Computed values

CsAgCl2 (Cmcm, orthorhombic); r2SCAN; ε∞: 3.10; frequency of the lowest-lying optical mode: 32 cm⁻¹; top of the phonon spectrum at Γ with the LO–TO correction applied: 214 cm⁻¹; Ag Einstein frequency (other atoms held fixed): 77 cm⁻¹
monoclinic aluminum niobate; r2SCAN; ε∞: 3.90; frequency of the lowest-lying optical mode: 125 cm⁻¹; top of the phonon spectrum at Γ with the LO–TO correction applied: 1041 cm⁻¹; combined spectral width of the hyperbolic regions: 603 cm⁻¹; ω_min of the polar optical modes: 222 cm⁻¹
Sr2ZrTiO6 (P21/c, monoclinic); r2SCAN; ε∞: 4.84; lowest zone-center optical phonon frequency: 65 cm⁻¹; top of the phonon spectrum at Γ with the LO–TO correction applied: 814 cm⁻¹; mean infrared-active phonon frequency: 142 cm⁻¹
CaFe2O4-type strontium yttrium oxide; HSE06; ε∞: 3.67; lowest zone-center optical phonon frequency: 68 cm⁻¹; top of the phonon spectrum at Γ with the LO–TO correction applied: 634 cm⁻¹; mean infrared-active phonon frequency: 146 cm⁻¹
LiBr·H2O (Pmma, orthorhombic); r2SCAN; ε∞: 2.82
RbLiBeF4 (F-43m); r2SCAN; ε∞: 1.74; lowest zone-center optical phonon frequency: -76 cm⁻¹; top of the phonon spectrum at Γ with the LO–TO correction applied: 897 cm⁻¹
NaLiZrF6 (P-31m, trigonal); r2SCAN; ε∞: 2.14; frequency of the lowest-lying optical mode: 92 cm⁻¹; top of the phonon spectrum at Γ with the LO–TO correction applied: 623 cm⁻¹; 1/ε∞ − 1/ε_0: 0.331
LiB6C (Amm2, orthorhombic); r2SCAN; ε∞: 7.10; lowest zone-center optical phonon frequency: 265 cm⁻¹; top of the phonon spectrum at Γ with the LO–TO correction applied: 1501 cm⁻¹
CsLuO2 (R3, rhombohedral); r2SCAN; ε∞: 2.86; lowest zone-center optical phonon frequency: 43 cm⁻¹; top of the phonon spectrum at Γ with the LO–TO correction applied: 683 cm⁻¹
LiICl4 (lithium tetrachloroiodate) (C2/c, monoclinic); r2SCAN; ε∞: 3.73
RbNaTa2O6 (R3m, rhombohedral); r2SCAN; ε∞: 4.75; frequency of the lowest-lying optical mode: 66 cm⁻¹; top of the phonon spectrum at Γ with the LO–TO correction applied: 929 cm⁻¹; Na vibrational wavenumber (in phase with its own images): 117 cm⁻¹
ScTiTaO6 (C2/m); r2SCAN; ε∞: 5.41; lowest zone-center optical phonon frequency: 49 cm⁻¹; top of the phonon spectrum at Γ with the LO–TO correction applied: 841 cm⁻¹; mean infrared-active phonon frequency: 205 cm⁻¹
LiAuSe (Cmme, orthorhombic); r2SCAN; ε∞: 6.31
Bi2TeSeS (R3m); r2SCAN; ε∞: 16.54
NaTl2GaF6 (Fm-3m, cubic); r2SCAN; ε∞: 2.89; lowest zone-center optical phonon frequency: 51 cm⁻¹; top of the phonon spectrum at Γ with the LO–TO correction applied: 524 cm⁻¹
Ba4PtSe3 (Pm-3m, cubic); r2SCAN; ε∞: 5.76
As2Te2S (P21/c, monoclinic); r2SCAN; ε∞: 12.30
Ga2O3 (gallium oxide) (P21, monoclinic); r2SCAN; ε∞: 3.88; lowest zone-center optical phonon frequency: 68 cm⁻¹; top of the phonon spectrum at Γ with the LO–TO correction applied: 788 cm⁻¹; mean infrared-active phonon frequency: 207 cm⁻¹ [experimental value: Ga2O3 (β, C2/m): electronic permittivity = 3.57]
Si2B2O7 (P1); r2SCAN; ε∞: 2.32
β-antimony tetroxide (C2/c, monoclinic); HSE06; ε∞: 4.52; lowest zone-center optical phonon frequency: 88 cm⁻¹; top of the phonon spectrum at Γ with the LO–TO correction applied: 828 cm⁻¹
CaBeBr4 (Cmcm, orthorhombic); r2SCAN; ε∞: 3.08; frequency of the lowest-lying optical mode: 31 cm⁻¹; top of the phonon spectrum at Γ with the LO–TO correction applied: 599 cm⁻¹; combined spectral width of the hyperbolic regions: 194 cm⁻¹
WOBr3 (Immm); r2SCAN; ε∞: 5.78; frequency of the lowest-lying optical mode: -29 cm⁻¹; top of the phonon spectrum at Γ with the LO–TO correction applied: 740 cm⁻¹; refractive index for light polarised along the slowest principal axis: 2.73; largest principal value of Z*(W): 11.73 e
BaB3O5(OH) (P21, monoclinic); r2SCAN; ε∞: 2.67; lowest zone-center optical phonon frequency: 62 cm⁻¹; top of the phonon spectrum at Γ with the LO–TO correction applied: 2968 cm⁻¹
ZnSc2Se4 (Pnma, orthorhombic); r2SCAN; ε∞: 8.06; lowest zone-center optical phonon frequency: 48 cm⁻¹; top of the phonon spectrum at Γ with the LO–TO correction applied: 318 cm⁻¹